{"formula": "(1 1 0)-oriented tetragonal Ce2SbTe surface", "sg": "P4/mmm, no. 123", "xc": "r²SCAN+rVV10", "work function Φ [eV]": 3.11}